DFT results

crystal	symmetry	case	functional	remark	result	experiment
monoclinic Pd13Te2	C2/m, #12	-	DFT (r2SCAN)	-	density 11.49 g/cc; E_hull (compound itself excluded from the hull) 20 meV/atom; cohesive energy 4.00 eV per atom; density of states at the Fermi energy 0.64 per eV per atom	-
Rb2InGe4As7	Cm	-	Boltzmann equation in r2SCAN+rVV10	without scattering by electrons	r2SCAN+rVV10 anisotropy ratio (max/min) of the lattice thermal conductivity at room temperature 8.58; κ_lat along the lowest-conductivity axis (T = 300 K, r2SCAN+rVV10) 0.38 W/mK; κl,avg (300 K, phonon BTE, r2SCAN) 1.53 W/mK	-
chalcopyrite CuGaTe2	I-42d, #122	-	MPB, on r2SCAN with the gap of HSE06	-	smallest centre-to-centre separation of a waveguide pair at λ = 1550 nm 1078 nm	-
NbOsB	Pbam	(010) surface	DFT (r2SCAN)	-	surface formation energy 3.39 J/m^2	-
chalcopyrite ZnSiP2	I-42d	-	HSE06 with spin-orbit coupling where it matters, averaged at 300 K, over all directions	-	⟨mh*⟩ (HSE06) 0.47 m_e	hole mass = 0.4 m_e (300 K, Hall effect)
ErAgGe	P-62m	-	DFT (r2SCAN)	4f moments left out	net magnetic moment μ 0.00 μB per atom	-
tetragonal NbO(AsO4)	P4/n, #85	-	DFT (r2SCAN)	-	bulk modulus K 59 GPa	-
monoclinic Ge2SeS2	Cc, #9	gap: HSE06, wavelength: 589, thickness: 500	r2SCAN+rVV10	-	calculated Kane energy EP of the lowest direct interband transition 0.03 eV	-